Calculated properties

| Crystal | Space group | System | Functional | Longest distance from S to its first shell of neighbours [Å] | Change in volume [%] |
|---|---|---|---|---|---|
| C18H14O2S2 | P-1 | external pressure of 1 GPa | r2SCAN+D3(BJ) | 1.732 | -6.360 |